formula	space group	case	theory	computed max. energy gap near E_F [eV]	computed ε(lowest unoccupied) − ε(highest occupied) [eV]
Al1 Ba2 O6 Ta1	Fm-3m, #225	point defect Nb(Ta), 1 in 4	mBJ	4.023	4.023
LaPbSbO6	P312	-	r2SCAN+rVV10	2.696	2.696